Within HSE06 on r²SCAN geometries, an In atom (bonded to 5 O; 2.92 Å from the defect) at interstitial H (charge -1; as a hydroxyl; nearest metals Ga at 2.4 Å, In at 2.6 Å, In at 2.6 Å, Ga at 2.8 Å and In at 2.9 Å) in amorphous In-Ga oxide (In:Ga = 2:1) (remark: such values missed their lab check, which had only other elements; a learned potential made the glass; metals trap two of the electrons, and in HSE06 such forms are almost never as stable as charge +1) is found to have a C_Q(¹¹⁵In) of 156 MHz. An Al interstitial in niobium trialuminide (#139) (D0₂₂ phase) was studied in r2SCAN (remark: not checked against measurements), where its defect formation energy (effective), E_f^eff, for the on-stoichiometry crystal at 300 °C equals 3.76 eV. Within harmonic transition-state theory on r²SCAN+rVV10//rev-vdW-DF2, Al–ligand bond scission on Al-terminated Al₃Ti(110) (Al(CH₃CH(CH₂)CH₃)F₂* → AlF₂* + CH₃CH(CH₂)CH₃*) (remark: the same calculation in rev-vdW-DF2 missed its lab check on barriers; an earlier saddle may be higher; no saddle was found on the path) is found to have a lg(k_fwd/s⁻¹) at 200 °C of 7.1, a lg(k_fwd/s⁻¹) at 300 °C of 8.3, a lg(k_fwd/s⁻¹) at 400 °C of 9.2, a common logarithm of the rate constant of the back reaction in s⁻¹ per site, at 300 °C and unit coverages of 13.1 and a log10 of the reactive sticking coefficient at 300 °C of 0.0. Within optB88-vdW on rev-vdW-DF2 geometries, an ordered monolayer of the phosphonic acid C4H11O3P (R-PO(OH)2 → RPO3* + H2, R = butyl) on adsorbate-free Mo(110) surface (4.77 molecules/nm², 1 per cell) (remark: not checked against measurements) is found to have a ΔE_rxn per molecule (vs uncoated surface + gas, negative if favourable) of -3.69 eV. the gas-phase dissociative ionization e⁻ + Co(EtCp)H → Co(EtCp)⁺ + H + 2 e⁻ was studied in B2GP-PLYP-D3(BJ)//ωB97X-D3(BJ) (remark: not checked against measurements), where its thermodynamic threshold energy at 0 K equals 9.51 eV. the first intermediate in the aqueous cleavage of the Hf-N bond of Hf(NH2)3-NHHf(NH2)3 (a cluster model of a nitrogen-rich nitride of Hf) by H3PO4 (3 further explicit waters, etchant at 1 mol/L, a path on which the metal first binds the new group; at this point: with the bond whole and a new group other than water on the metal) was studied in ωB97M-V/SMD//B3LYP-D4, where its WBI of the Hf–N bond to the leaving group equals 0.93, its central Hf atomic charge (IAO) equals 1.61 e and its intrinsic atomic orbital (IAO) charge of the departing nitrogen equals -1.03 e. An O atom (bonded to 1 In and 2 Ga; 2.43 Å from the defect) at interstitial H (charge -1; as H on metal; nearest metals Zn at 1.8 Å, Ga at 1.8 Å, In at 2.1 Å, In at 2.7 Å and Zn at 3.1 Å) in amorphous InGaZnO4 was studied in LAK on r²SCAN geometries (remark: such values missed their lab check; a learned potential made the glass; usually not the lowest form at this charge), where its NQCC C_Q for ¹⁷O equals 4.58 MHz. Within ωB97M-V//ωB97X-D3(BJ), gaseous HfEtCl2⁺ (rearranged, cation of: dichloro(ethyl)hafnium) is found to have a ground-state spin multiplicity (2S + 1) of 1. the gas-phase dissociative ionization e⁻ + BH2(NMe3) → BH2⁺ + NMe3 + 2 e⁻ was studied in B2GP-PLYP-D3(BJ)//ωB97X-D3(BJ) (remark: not checked against measurements), where its thermodynamic threshold energy at 0 K equals 9.83 eV. Within rev-vdW-DF2, the enol form of acetylacetone adsorbed on the clean RuO₂(110) surface (coverage 0.85 per nm², reacted: split into C5H7O2 (on Ru) and H (on O), 1 O-H bond opened) (remark: the same calculation in r2SCAN+rVV10 missed its lab check; other products may be lower) is found to have a reactive adsorption energy relative to the gas-phase molecule (negative = exothermic) of -2.46 eV. Si in an interstitial position in elemental tantalum (#229) was studied in r2SCAN (remark: not checked against measurements), where its solution energy of Si relative to bulk Si equals 2.22 eV. Within transition-state theory on optB88-vdW//r²SCAN+rVV10, MoOCl4 adsorbed on Cu(100) (clean surface) (A = 1.01 nm², P = 10 Pa) (remark: not checked against measurements; a structure isn't fully relaxed) is found to have a log10 of the fractional coverage of physisorbed or chemisorbed intact molecules in equilibrium with the gas at 250 °C, not counting reactions of 0.0. the surface reaction CH₃C(O)CHC(CH₂)O(ads) + O(ads) → CH₂C(O)CHC(CH₂)O(ads) + OH(ads) on Rh(111) was studied in harmonic transition-state theory on rev-vdW-DF2 (remark: this method missed its lab check on barriers; the barrier may be too low, as DFT didn't follow the whole path), where its log₁₀(k1/s⁻¹), forward step, per site with θ = 1 for each adsorbed reactant, T = 200 °C equals 3.8, its log₁₀(k1/s⁻¹), forward step, per site with θ = 1 for each adsorbed reactant, T = 300 °C equals 5.2, its log₁₀(k1/s⁻¹), forward step, per site with θ = 1 for each adsorbed reactant, T = 400 °C equals 6.1 and its common logarithm of the rate constant of the back reaction in s⁻¹ per site, at 300 °C and unit coverages equals 4.8. Within r²SCAN+rVV10, t-phase Hf₀.₅Zr₀.₅O₂ (P42/nmc) with 3.12% Sr (cation-site basis) and 1.56% compensating O vacancies (O-site basis) (fully relaxed Zr₁₆Hf₁₅SrO₆₃ supercell, one special quasi-random structure) (remark: not checked against measurements; the tetragonal cell is distorted, and is tetragonal only on average; the atoms moved further after the cell was relaxed, which leaves some stress) is found to have a VRH bulk modulus of 181 GPa and an isotropic aggregate shear modulus, (GV + GR)/2 of 50 GPa. Within r²SCAN+rVV10, the reaction Si-O + HF → Si-F + H-O of one molecule with one Si-O bond in organosilicate glass (SiCOH) with one methyl group to each Si (modelled as Si22C22O33H66) (at one 1.63 Å bond picked as typical, with the attacked Si bonded to 3 O and 1 C, and the leaving O to 2 Si at an angle of 133° to the bond, in the product) (remark: the glass is a bond-switching model) is found to have a net charge on the attacked Si by Bader partitioning of 3.16 e, a leaving O Bader charge of -1.45 e, a partial charge (Bader) on the molecule's F of -0.86 e and a QTAIM charge of the transferred H atom of 0.64 e. gaseous GaMe2(NHtBu) (name: (tert-butylamido)dimethylgallium) was studied in ωB97X-D3(BJ), where its charge on the Ga atom from Hirshfeld population analysis (HPA) equals 0.50 e, its sum of Hirshfeld atomic charges within each CH3 ligand equals -0.16 e and its Hirshfeld charge on the tert-butylamido ligand equals -0.17 e.